DFT results

Cl-for-Cu substitution at the (211) twin boundary in θ-CuAl2 (substituting for Cu 0.5 Å from the boundary plane, one solute atom per 0.74 nm²) was studied in DFT (r2SCAN) (remark: not checked against measurements; the solute relaxes over 1 Å off that site), where its ΔE_seg from a substitutional site in bulk CuAl2 (negative = attractive) equals -0.63 eV.